Calculated properties

Compound  Symmetry  Functional  Remark  Calculated band gap [eV]
BaPd₅Si₂  #71  r2SCAN meta-GGA  -  0.00
ErCu3S3  R-3  HSE06 hybrid DFT  4f levels left out  2.47